Simulation summary

Task: estimate the HSE result for the Ba(Si) defect in 4H-carborundum (on the 2a site with 4 C neighbours at a mean 1.88 Å).
Answer: zero-phonon transition energy for electron capture by the q = 0 defect 1.69 eV, lattice relaxation energy for electron capture by the 0 charge state 0.40 eV, ⟨ħω⟩ (e⁻ capture, initial q = 0) 70 meV, lower bound to the Huang-Rhys S factor for electron capture at a centre in charge state 0 5.7, classical barrier for electron capture by multiphonon emission at a center of charge 0 1.03 eV and emission maximum assuming radiative electron capture by a center of charge 0 1.29 eV

Task: estimate the CCSD(T)//ωB97X-D3(BJ) result for the gas-phase electron-impact dissociative ionization SF2Br + e⁻ → Br⁺ + SF2 + 2e⁻ (remark: not checked against measurements).
Answer: 0 K thermochemical threshold energy 12.08 eV

Q: What does r2SCAN+rVV10//rev-vdW-DF2 give for CH2NH2 on the Si-terminated C49-TiSi2(021) surface (a < c < b) (remark: the same calculation in rev-vdW-DF2 missed its lab check)?
A: The ΔE_f (vs. CH4(g), NH3(g), H2(g)) is 0.00 eV.

Q: What does GGA-PBEsol give for Ag_2/c-TaN(100) (clean surface, distorted cubic substrate) (lowest form found, unreacted with the surface) (remark: the same calculation in r2SCAN+rVV10 missed its lab check; a soft, vacancy-free slab, unlike the real crystal)?
A: The E_b/n relative to isolated adatoms (positive = attractive) is 0.20 eV, the ΔE for detaching one adatom to infinite separation on the surface is 0.40 eV, the ΔE per atom relative to bulk metal is 0.96 eV and the E_b = (E_slab + n E_atom − E_cluster/slab)/n is 2.13 eV.

Q: What does r2SCAN-D4//ωB97X-D3(BJ) give for the gas-phase ion-pair formation e⁻ + AsFBr2 → AsBr2⁺ + F⁻ + e⁻ (remark: not checked against measurements)?
A: The 0 K thermochemical threshold energy is 9.52 eV.

Task: estimate the harmonic transition-state theory on rev-vdW-DF2 result for the CHOH* → COH* + H* step on the Ni-terminated δ-Ni2Si(100) slab (axes b < a < c) (remark: this method missed its lab check on barriers).
Answer: log10 of the rate constant of the forward reaction in s⁻¹ at 200 °C 7.2, log10 of the rate constant of the forward reaction in s⁻¹ at 300 °C 8.3, log10 of the rate constant of the forward reaction in s⁻¹ at 400 °C 9.1 and log10 k_b (s⁻¹ per site, unit coverages) at 300 °C 9.7

Task: estimate the r2SCAN+rVV10 result for the reaction SiMe3(NMe2) → SiMe3* + NMe2* (dissociative adsorption) on bare rutile TiO2(110) (1.15 nm² cell) (remark: sensitive to the slab's thickness).
Answer: ΔZPE‡ (transition state minus adsorbed state) -0.03 eV, zero-point correction to E_TS, with the separated reactants as the zero of energy -0.05 eV, change in zero-point energy on adsorption, before reaction -0.01 eV and zero-point vibrational contribution to the energy of reaction, with the separated reactants as the zero of energy and the product as the final state 0.00 eV

Q: What does ωB97M-V/C-PCM//B3LYP-D4 give for the aqueous Ge(SiH3)(OH)2-SiH3 + HCl reaction (Ge–Si cleavage, SiGe cluster model) (3 further explicit waters, etchant at 1 mol/L, its parts already together, direct path with no adduct) (remark: this method missed its lab check; ωB97M-V's barriers for Ge and SiGe are far above those from measured etch rates)?
A: The free energy of activation ΔG_act (25 °C, max. rise from reactants or any prior minimum, even off-path) is 164.5 kJ/mol and the log10 of the reaction rate per bond in 1/s from the Eyring equation at 25 °C with the preassociated etchant complex at 1 M is -16.0.

Q: What does r²SCAN give for an O atom (bonded to 2 In and 1 Ga at 1.82 to 2.08 Å) in amorphous phase of In-Ga-Zn-O with 3:1:2 cation stoichiometry (defect-free, quenched sample 2) (remark: such values missed their lab check; a learned potential made the glass)?
A: The nuclear quadrupole coupling constant C_Q of ¹⁷O is 5.73 MHz and the electric-field-gradient (EFG) asymmetry η is 0.68.

Q: What does r2SCAN ΔSCF on r2SCAN+rVV10 geometries give for a Si atom (in Cl5Si2; bonded to 2 Cl and Si, and to N of the surface) of reacted Si2Cl6 (split into Cl5H2NSi2 (with NH2 from the slab, with no bond to the surface) and Cl (on Al)) on AlN(0001) with NH2 (θ = 3/4) and NH3 (θ = 1/4) coadsorbed on separate top-layer Al atoms (coverage 1.00 per nm²) (remark: its lab check passed, but had no case like this; the slab has an unscreened polarization field; the slab's own field lowers the top's lines by roughly 0.55 eV against the substrate's; other products may be lower)?
A: The Si 2p3/2 binding energy (referenced to the vacuum level of the adsorbate-free surface, calibrated to one measured line) is 106.76 eV.

Task: estimate the r2SCAN + Landauer transport result for O at the asymmetric 104° grain boundary (2 -3 5)/(-1 0 -1) in MnP-type NiSi (lowest arrangement found, 3.16 solute atoms per nm²) (remark: this method missed its lab check on pure metals' clean boundaries; the solute changed the boundary's structure; may depend on the cell's size; may not be converged).
Answer: increase in resistance-area product over the clean boundary 0.44 fΩ m², area-specific resistance 2.38 fΩ m², ⟨R⟩ for electrons impinging from the (2 -3 5) grain 57.2 %, ⟨R⟩ for electrons impinging from the (-1 0 -1) grain 60.4 % and areal Landauer conductance 0.2473 ×10¹⁵ S/m²

Q: What does HSE give for a dangling bond on an N atom bonded to three Ga, near SiO2/polar-GaN interfaces (1.1 Å into the GaN from interface 2, the N face, (000-1), of GaN against SiO2) (remark: one site in one model; this method failed its lab check on Si and SiC)?
A: The position of the vertical 0 → -1 level above the top of the valence band of GaN is 2.51 eV, the lattice relaxation energy following the vertical 0 → -1 transition is 0.79 eV, the position of the vertical -1 → 0 level above the top of the valence band of GaN is 0.97 eV, the lattice relaxation energy following the vertical -1 → 0 transition is 0.74 eV and the ΔQ = (Σ m_i ΔR_i²)^½ between charge states 0 and -1 is 2.3 amu^½ Å.

Q: What does ωB97M-V//PBE0-D3(BJ) give for gaseous HfI2 (remark: spin-contaminated)?
A: The spin multiplicity of the ground state is 1.

Task: estimate the RPBE ΔSCF on r2SCAN+rVV10 geometries result for a surface Cu atom (bonded to 9 Cu, and to Si of the adsorbate; level with the adsorbate-free surface's top heavy atom; Cu-Cu 2.50 to 2.59 Å, Cu-adsorbate Si 2.57 Å) beside reacted SiH3(NiPr2) (split into C6H16NSi (on Cu) and H (on Cu)) on clean Cu(111) surface (coverage 1.14 per nm²) (remark: its lab check passed, but had no case like this; other products may be lower).
Answer: BE(Cu 2p3/2) relative to the Fermi edge with single-line experimental calibration 932.75 eV and Cu 2p3/2 binding energy shift relative to the substrate peak -0.06 eV

Q: What does ωB97M-V//PBE0-D3(BJ) give for the gas-phase reaction NbEt5 + H2O → NbEt4(OH) + C2H6 (remark: not checked against measurements)?
A: The reaction enthalpy at 298 K is -158.3 kJ/mol, the Gibbs free energy of reaction at 298 K and 1 bar is -168 kJ/mol, the Gibbs free energy of reaction at 500 K and 1 bar is -173 kJ/mol and the Gibbs free energy of reaction at 700 K and 1 bar is -176 kJ/mol.

Task: estimate the PBEsol on rescaled r2SCAN geometries (VASP) result for interstitial Cu atom at a coherent twin interface on the (111) plane of cubic indium monophosphide (No. 216) (a rotation twin, charge +1) (remark: not checked against measurements; uncertain by about 0.005 eV from the potential step across the fault).
Answer: minimum segregation energy over sites in the planar fault, for the side of the polar fault on which the defect has the lower energy, negative if bound to the fault 0.001 eV